First-principles data

Within WC, ordered Ta₀.₂₅Nb₀.₇₅P (space group C2) (+1.5% [100] uniaxial strain) is found to have a ΔE vs. the undeformed cell of 4.109 meV/atom and a uniaxial stress (tension positive) of 5.640 GPa. Mn2CuAuIn8 (space group P422) (-2% uniaxial strain along [110]) was studied in PET-OMat-S (machine-learned potential), where its ΔE vs. the undeformed cell equals 1.999 meV/atom and its uniaxial stress (tension positive) equals -1.535 GPa. W2MoO9 (space group Cmmm) (+1% uniaxial strain along [100]) was studied in PBE, where its ΔE vs. the undeformed cell equals 1.501 meV/atom and its uniaxial stress (tension positive) equals 3.400 GPa. ordered Zr₀.₂₅Ti₀.₇₅O₂ (space group P-4m2) ((001) biaxial strain, ε = -2.4%) was studied in PBE, where its ΔE vs. the undeformed cell equals 11.77 meV/atom and its average in-plane stress (σ_xx + σ_yy)/2 (tensile > 0) equals -6.123 GPa. Within PBE, KBiHf₂O₆ (space group Amm2) ((001) biaxial strain, ε = +4.5%) (remark: doubtful) is found to have a ΔE vs. the undeformed cell of 47.69 meV/atom. Within PET-OMAD-S (machine-learned potential), ordered Mg₀.₇₅Zn₀.₂₅O (space group P3m1) ((11-20) biaxial strain, ε = -1.5%) is found to have a ΔE vs. the undeformed cell of 2.457 meV/atom and an average in-plane stress (σ_xx + σ_yy)/2 (tensile > 0) of -2.127 GPa. Within r2SCAN, tetragonal SiS₂ (-3% [100] uniaxial strain) is found to have a ΔE vs. the undeformed cell of 2.280 meV/atom and a uniaxial stress (tension positive) of -1.080 GPa. Within PET-OMAD-S+D3(BJ) (machine-learned potential), GaAlSb2 (space group R3m) (-3% biaxial strain in the (0001) plane) is found to have a ΔE vs. the undeformed cell of 18.87 meV/atom and an average in-plane stress (σ_xx + σ_yy)/2 (tensile > 0) of -3.707 GPa. Within PBE, ZnSiO3 (space group R32) (+1% biaxial strain in the (0001) plane) is found to have a ΔE vs. the undeformed cell of 2.531 meV/atom and an average in-plane stress (σ_xx + σ_yy)/2 (tensile > 0) of 4.726 GPa. ScAlO3 (space group Cm) (+2% biaxial strain in the (100) plane, other dimensions held) was studied in SevenNet-l3i5+D3(BJ) (machine-learned potential), where its ΔE vs. the undeformed cell equals 6.902 meV/atom and its average in-plane stress (σ_xx + σ_yy)/2 (tensile > 0) equals 4.982 GPa. high quartz (SiO₂) (-1% [11-20] uniaxial strain) was studied in PET-OMAD-S (machine-learned potential), where its ΔE vs. the undeformed cell equals 0.510 meV/atom and its uniaxial stress (tension positive) equals -1.172 GPa. Within MACE-MPA-0+D3(BJ) (machine-learned potential), B₂NAs (space group P-4m2) ((110) biaxial strain, ε = +0.5%) (remark: doubtful: it relaxed to a cell whose proportions differ from the given one's by over 8%) is found to have a ΔE vs. the undeformed cell of 0.585 meV/atom and an average in-plane stress (σ_xx + σ_yy)/2 (tensile > 0) of 1.986 GPa. PtCd₂Zn (space group P4/mmm) (-1% [001] uniaxial strain) was studied in PBEsol (remark: doubtful), where its ΔE vs. the undeformed cell equals 0.234 meV/atom and its uniaxial stress (tension positive) equals -0.297 GPa. MgTi2O4 (space group Fd-3m) (-2.4% biaxial strain in the (001) plane, other dimensions held) was studied in PET-OMat-S (machine-learned potential), where its ΔE vs. the undeformed cell equals 14.13 meV/atom and its average in-plane stress (σ_xx + σ_yy)/2 (tensile > 0) equals -8.713 GPa. LiCl (space group P6₃mc) ((0001) biaxial strain, ε = -2.4%) was studied in PBEsol, where its ΔE vs. the undeformed cell equals 3.134 meV/atom and its average in-plane stress (σ_xx + σ_yy)/2 (tensile > 0) equals -0.988 GPa. Cu2InAlO4 (space group C2/m) (-1% biaxial strain in the (001) plane) was studied in PBEsol, where its ΔE vs. the undeformed cell equals 2.198 meV/atom and its average in-plane stress (σ_xx + σ_yy)/2 (tensile > 0) equals -3.027 GPa. Within PET-MAD-S 1.6 (machine-learned potential), ordered Mg₀.₂₅Zn₀.₇₅O (space group P3m1) (-2% [0001] uniaxial strain) is found to have a ΔE vs. the undeformed cell of 1.806 meV/atom and a uniaxial stress (tension positive) of -2.369 GPa. natrite (Na₂CO₃) ((100) biaxial strain, ε = +2.4%) was studied in PBE, where its ΔE vs. the undeformed cell equals 3.316 meV/atom and its average in-plane stress (σ_xx + σ_yy)/2 (tensile > 0) equals 2.029 GPa. Within PET-OMat-S (machine-learned potential), WIrO6 (space group P4/mmm) (+2.4% uniaxial strain along [001], other dimensions held) is found to have a ΔE vs. the undeformed cell of 12.52 meV/atom and a uniaxial stress (tension positive) of 11.88 GPa. TiWO₄ (space group Cmmm) ((001) biaxial strain, ε = -2.4%) was studied in CHGNet 0.3.0 (machine-learned potential) (remark: doubtful: it relaxed to a cell whose proportions differ from the given one's by over 8%), where its ΔE vs. the undeformed cell equals 6.826 meV/atom and its average in-plane stress (σ_xx + σ_yy)/2 (tensile > 0) equals -4.748 GPa. Within revPBE, K₂Ag₂SeTe (space group P4mm) (+2.4% [001] uniaxial strain) is found to have a ΔE vs. the undeformed cell of 0.929 meV/atom and a uniaxial stress (tension positive) of 0.481 GPa. Li3Ga (space group Fm-3m) (-0.5% uniaxial strain along [111]) was studied in MACE-MPA-0 (machine-learned potential), where its ΔE vs. the undeformed cell equals 0.074 meV/atom and its uniaxial stress (tension positive) equals -0.295 GPa. NaCdSb (space group Pnma) (+2.4% (100) biaxial strain, out-of-plane dimension fixed) was studied in SevenNet-0 (machine-learned potential), where its ΔE vs. the undeformed cell equals 7.163 meV/atom and its average in-plane stress (σ_xx + σ_yy)/2 (tensile > 0) equals 1.652 GPa. Within PBEsol, LiAsF₆ (space group R-3) (+2.25% shear deformation between [11-20] and [1-100]) is found to have a ΔE vs. the undeformed cell of 0.330 meV/atom and a shear stress τ of 0.402 GPa. Ba₂Mn₂Sb₃Bi (space group I4mm) (+3% (001) biaxial strain, out-of-plane dimension fixed) was studied in PET-OMat-S (machine-learned potential), where its ΔE vs. the undeformed cell equals 11.26 meV/atom and its average in-plane stress (σ_xx + σ_yy)/2 (tensile > 0) equals 1.850 GPa. Ba₂SrTi₃O₉ (space group P4mm) ((001) biaxial strain, ε = -2.4%) was studied in PET-OMAD-S (machine-learned potential), where its ΔE vs. the undeformed cell equals 12.77 meV/atom and its average in-plane stress (σ_xx + σ_yy)/2 (tensile > 0) equals -6.598 GPa. RuCuAl₄ (space group P2₁/m) (uniaxially strained by +3% along [001], zero transverse strain) was studied in PET-MAD-S 1.6 (machine-learned potential), where its ΔE vs. the undeformed cell equals 7.771 meV/atom and its uniaxial stress (tension positive) equals 5.132 GPa. Ga₅AlAs₆ (space group P3m1) (+1.6% [1-100] uniaxial strain) was studied in GFN1-xTB (tight binding), where its ΔE vs. the undeformed cell equals 1.338 meV/atom and its uniaxial stress (tension positive) equals 1.190 GPa. skutterudite IrSb₃ (-2.4% [111] uniaxial strain) was studied in revTPSS, where its ΔE vs. the undeformed cell equals 6.310 meV/atom and its uniaxial stress (tension positive) equals -3.318 GPa. ordered Sn₀.₅Si₀.₅O₂ (space group P-42₁m) ((001) biaxial strain, ε = -0.75%) was studied in MACE-MPA-0 (machine-learned potential), where its ΔE vs. the undeformed cell equals 1.250 meV/atom and its average in-plane stress (σ_xx + σ_yy)/2 (tensile > 0) equals -2.677 GPa. A 2D sheet of ordered InTe₀.₅Se₀.₅ (in-plane uniaxial ε = +1%, ⊥ shortest lattice translation) was studied in LDA, where its ΔE vs. the undeformed cell equals 0.505 meV/atom and its uniaxial stress as force per unit width (positive for tension) equals 0.486 N/m. Within PET-OMAD-S (machine-learned potential), a 2D sheet of WTe₂ (+3% in-plane biaxial strain) is found to have a ΔE vs. the undeformed cell of 18.57 meV/atom and a mean in-plane 2D stress (positive = tensile) of 2.731 N/m.